MS2 run on ZrW2N3 in Immm, no. 71 (remark: doubtful: it includes the strain energy of another functional's geometry) finished: heat of formation = -0.49 eV/atom